DFT results

Compound & Space group & Functional & Total magnetic moment per atom [μ_B/atom] \\
\hline
TlCrSeO$_6$ & P312 & r²SCAN & 0.00 \\
Np2Mo3Si4 & P21/c & r²SCAN & 0.76 \\
CaEu$_2$NbO$_6$ & P2$_1$/c & r²SCAN & 0.00 \\
TlNb$_3$VCl$_{11}$ & Pnma & r2SCAN+U & 0.00 \\
Cs$_2$KNiBr$_6$ & P$\bar{3}$m1 & r2SCAN+U+rVV10 & 0.10 \\
Co$_4$Ni$_3$Pt & Pmma & r²SCAN & 1.29 \\
CuSeF & P2/m & r²SCAN & 0.00 \\
Cs$_2$TcI$_5$Cl & I4mm & r2SCAN+rVV10 & 0.00 \\
CrNi$_3$Pt$_4$ & I4/mmm & r²SCAN & 0.03 \\
TiCo6Sn6 & P6/mmm & r²SCAN & 0.00 \\
MgV4O10 & Pmm2 & r2SCAN+U & 0.00 \\
FeNi$_2$PdN & P4/mmm & r²SCAN & 0.86 \\
CsYPuI6 & P312 & r2SCAN+rVV10 & 0.67 \\
V$_4$Rh$_3$Pt & Pmma & r²SCAN & 0.00 \\
Co3RhGa4 & Pmmm & r²SCAN & 0.00 \\
PdTa$_3$S$_6$ & P6$_3$/mcm & r²SCAN & 0.08 \\
Mg$_{13}$Mn & C2/m & r²SCAN & 0.00 \\
C$_4$H$_{16}$Cl$_2$CuN$_4$O$_8$ & P$\bar{1}$ & r2SCAN+U+rVV10 & 0.03 \\
Ti$_3$Nb$_2$Zn$_3$ & Immm & r²SCAN & 0.00 \\
K2NaCo2F7 & C2 & r2SCAN+U & 0.00 \\
Mn$_2$NiPd$_8$ & C2/m & r²SCAN & 0.17 \\
Hf$_6$MnTe$_2$ & P$\bar{6}$2m & r²SCAN & 0.24 \\
Ba4Bi2As & C2/m & r2SCAN+rVV10 & 0.00 \\
Fe$_2$Pd$_2$Au & C2/m & r²SCAN & 1.41 \\